First-principles data

| Compound | Method | log10 of the forward rate constant in s⁻¹ at 200 °C | log10 of the forward rate constant in s⁻¹ at 300 °C | log10 of the forward rate constant in s⁻¹ at 400 °C | log10 of the backward rate constant in site⁻¹ s⁻¹ at 300 °C and unit coverages |
|---|---|---|---|---|---|
| CH2CHCH2O(ads) → CH2CHCHO(ads) + H(ads) on the Ru(0001) surface | harmonic transition-state theory on RPBE//rev-vdW-DF2 | 9.4 | 10.1 | 10.6 | 5.0 |